[HSE06] Li2PbF6 in P321: CBM effective mass = 0.94 mₑ
[PBEsol+U+SOC] tetragonal ScNd₂NO₃ in I4mm: CBM effective mass = 0.41 mₑ
[r²SCAN] tetragonal AlTlAgCuS₄ in I-4: CBM effective mass = 0.12 mₑ
[PBEsol] rhombohedral AlGa₂B₂P₅ in R3m, +2% uniaxial strain along [0001], other dimensions held: CBM effective mass = 0.37 mₑ
[rev-vdW-DF2] monoclinic Sb₄Se₂S₃ in C2/c (remark: doubtful: two programs disagree under rev-vdW-DF2): CBM effective mass = 0.62 mₑ
[SOGGA] monoclinic InK₄BrCl₄ in Cm, +1.2% biaxial strain in the (001) plane (remark: doubtful): CBM effective mass = 0.65 mₑ
[r2SCAN+D3(BJ)] monoclinic C₅H₄O₃ in P2₁/c, at 2 GPa: CBM effective mass = 2.48 mₑ
[WC] alpha-PbO2-type SnO₂ in Pbcn, -4.5% biaxial strain in the (100) plane: CBM effective mass = 0.18 mₑ; vs lab value: unstrained SnO2 (P42/mnm): electron mass 0.3 m_e (density-of-states)